Calculated properties

## alpha-cristobalite SiO2 (101) surface carrying 4.9 × 10¹⁴ single silanols/cm², band of the C-C stretch of CH bonded to two C and Ru (mixed with the bend of CH bonded to two C and Ru; scissor of CH2 bonded to C and Ru; one mode per cell) at the reacting site after the step O-H* + Ru(EtCp)(dmpd) → O-Ru(dmpd)* + EtCpH (dmpd = 2,4-dimethylpentadienyl), A_cell = 1.6 nm²
rev-vdW-DF2 results
remark: not checked against measurements; the product may have lower forms
infrared intensity (per cell, field normal to the surface): 0.1 km/mol

## InGaZnO4 (amorphous, surface OH: 6.9 nm⁻²), band of the twist of CH2 bonded to C and N (mixed with the wag of CH2 bonded to C and N; the higher in wavenumber of 2 such; one mode per cell) at the reacting site before the step O-H* + O-SiH2(NEt2)* → (O)2SiH2* + HNEt2 (earlier: SiH2(NEt2)2 binds at O-H and loses NEt2 as HNEt2), A_cell = 1.2 nm²
rev-vdW-DF2 results
remark: not checked against measurements; one small patch, and a learned potential made the glass
infrared intensity (per cell, field normal to the surface): 0.2 km/mol

## (001) face of silicon (2×1 structure, rest of the surface covered with H), band of the Si-H stretch of SiH bonded to three Si (one mode per cell) at the reacting site after the step BH3(g) → BH2* + H* (at neighbouring atoms of two dimers in one row (bare Si and bare Si)), A_cell = 2.4 nm²
PBEsol results
remark: not checked against measurements; the product may have lower forms; rough, from few k-points
infrared intensity (per cell, summed over both in-plane directions): 12 km/mol

## β-Si3N4(0001) with 6.0 NH2 and 6.0 NH per nm², band of the symmetric N-H stretch of NH2 bonded to Hf (the lower in wavenumber of 2 such; one mode per cell) at the reacting site before the step N-HfCl(NH2)2* + NH3 → N-Hf(NH2)3* + HCl (earlier: HfCl4 binds at N-H and loses Cl as HCl, then NH3 replaces the grafted group's Cl with NH2, releasing HCl (twice)), 1.5 nm² cell
PBEsol results
remark: not checked against measurements
infrared intensity (per cell, field normal to the surface): 0.2 km/mol